{"compound": "Bi1 Sb3 Se1 Te5 (010) surface", "space_group": "Cm, no. 8", "system": "8.5 Å thick film", "method": "r2SCAN", "remark": "doubtful: it includes the strain energy of another functional's geometry", "E_surf [J m⁻²]": 0.24}
{"compound": "Nb", "system": "point defect Pb_Nb, substitution level 1/32", "method": "PBE", "substitution energy E_sub [eV]": 0.48}
{"compound": "Cd1 Se5 Zn4 (112̄0) surface", "space_group": "R3m, no. 160", "system": "4.0 Å thick film", "method": "SCAN", "remark": "doubtful: it includes the strain energy of another functional's geometry", "E_surf [J m⁻²]": 0.32}
{"compound": "vulcanite (CuTe)", "system": "nanosheet, 4L", "method": "PBE+D3(BJ)", "cleaving energy [J m⁻²]": 0.74}
{"compound": "Mo1 Ta1 W1", "space_group": "I4mm, no. 107", "system": "point defect Nb_Ta, substitution level 1/9", "method": "PBEsol", "substitution energy E_sub [eV]": 0.19}
{"compound": "Co1 Ge5 Ni2 Si1", "space_group": "Imm2, no. 44", "method": "MACE-MPA-0 (machine-learned potential)", "G_Hill [GPa]": 40.64, "Young's modulus (Voigt–Reuss–Hill average) [GPa]": 110.0, "largest normal-mode wavenumber at the simulation cell's Brillouin-zone center [1/cm]": 280.5, "ΔH_mix relative to CoNi₂Si₆ (Immm) and CoNi₂Ge₆ (Immm) [meV per atom]": 15.98, "Poisson's ratio ν_H in the Hill approximation": 0.354, "speed of sound (longitudinal, polycrystalline) [km/s]": 5.131}
{"compound": "Ge1 N4 Si2 (010) surface", "space_group": "P2₁/m, no. 11", "system": "5.9 Å thick film", "method": "optB88-vdW", "electron affinity χ [eV]": 4.73}
{"compound": "Al1 As6 Ga1 In4", "space_group": "Cm, no. 8", "method": "PBEsol", "remark": "doubtful: it includes the strain energy of another functional's geometry", "enthalpy of formation [eV/atom]": -0.23}
{"compound": "Br1 K1 O3 (112̄0) surface", "space_group": "R3m, no. 160", "system": "6.0 Å thick film", "method": "HSE06@PBE", "VBM depth below vacuum [eV]": 7.93}
{"compound": "Al3 Cu1 (111) surface", "space_group": "Pm3̄m, no. 221", "system": "6.7 Å thick film", "method": "r2SCAN+rVV10", "work function [eV]": 4.19}
{"compound": "Cd1 Mg1 S1 Se3 Zn2", "space_group": "Cm, no. 8", "method": "PBEsol", "mean bond length at the Se site for 4-fold coordination [Å]": 2.512, "mean bond length at the S site for 4-fold coordination [Å]": 2.437}
{"compound": "Al1 B1 N1 Sb1 (112̄0) surface", "space_group": "P3m1, no. 156", "system": "5.1 Å thick film", "method": "r2SCAN+rVV10", "calculated smallest direct gap [eV]": 0.689}